First-principles data

Q: What does LAK on r2SCAN geometries give for an O atom (bonded to 3 Zn; 3.62 Å from the defect) at an O vacancy (charge 0; the missing O was bonded to 2 In and 1 Zn; nearest metals In at 1.7 Å, In at 2.2 Å, Zn at 2.4 Å, In at 3.0 Å and In at 3.1 Å) in amorphous In-Ga-Zn oxide (In:Ga:Zn = 2:1:3) (remark: such values missed their lab check; a learned potential made the glass)?
A: The C_Q(¹⁷O) is 4.72 MHz.

Task: estimate the LAK on r2SCAN geometries result for an O atom (bonded to 2 In and 1 Zn; 2.71 Å from the defect) at an O vacancy holding one H (charge -1; as H on metal; the missing O was bonded to 2 Ga and 2 Zn; nearest metals Ga at 1.6 Å, Zn at 1.7 Å, Zn at 2.0 Å, Ga at 2.5 Å and Zn at 3.4 Å) in melt-quenched amorphous InGaZnO4 (quench rate 3 K/ps) (remark: such values missed their lab check; a learned potential made the glass; it may ionize in a larger cell; metals trap two of the electrons, and in HSE06 such forms are almost never as stable as charge +1; the sign means little, as η is near 1).
Answer: C_Q(¹⁷O) 4.29 MHz

Q: What does LAK on r2SCAN geometries give for an O atom (bonded to 2 Ga and 1 Zn; 3.04 Å from the defect) at an O vacancy (charge 0; the missing O was bonded to 1 In, 2 Ga and 1 Zn; nearest metals Ga at 1.5 Å, Zn at 1.8 Å, In at 2.3 Å, Ga at 2.8 Å and Zn at 3.1 Å) in amorphous In-Ga-Zn oxide (In:Ga:Zn = 1:4:1) (remark: such values missed their lab check; a learned potential made the glass)?
A: The C_Q(¹⁷O) is 5.19 MHz.

Task: estimate the r2SCAN result for an O atom (bonded to 2 In and 2 Ga at 1.84 to 2.38 Å) in amorphous In-Ga mixed oxide with a molar In-to-Ga ratio of 1:2 (pristine, quenched model 8) (remark: such values missed their lab check; a learned potential made the glass).
Answer: C_Q(¹⁷O) 3.59 MHz and quadrupolar asymmetry parameter ηQ 0.82